YFeF6 (space group Fm-3m) | PBEsol | volume per atom 17.2 A^3/atom
Cu4 Ge1 Si7 Sr4 (space group Cm) | r2SCAN | volume per atom 19.4 A^3/atom
Ca1 Mg1 O6 Sn2 (space group R3) | vdW-DF3-opt2 | volume per atom 12.4 A^3/atom
S3 V1 (space group P-1) | rev-vdW-DF2 | volume per atom 17.2 A^3/atom